DFT results

Compound & Symmetry & Method & Ca-projected mean phonon frequency [cm^-1] & Si-projected mean phonon frequency [cm^-1] & O-projected mean phonon frequency [cm^-1] \\
\hline
dicalcium silicate & P2$_1$/c, no. 14 & DFT (r2SCAN) & 225 & 594 & 458 \\